Calculated properties

Within vdW-DF3-opt1, tetragonal Ga4SiGeSe2 (I-4) (remark: doubtful: it includes the strain energy of another functional's geometry) is found to have a mixing enthalpy with respect to I-42d Ga2GeSe and I-42d Ga2SiSe of 0.429 meV atom⁻¹.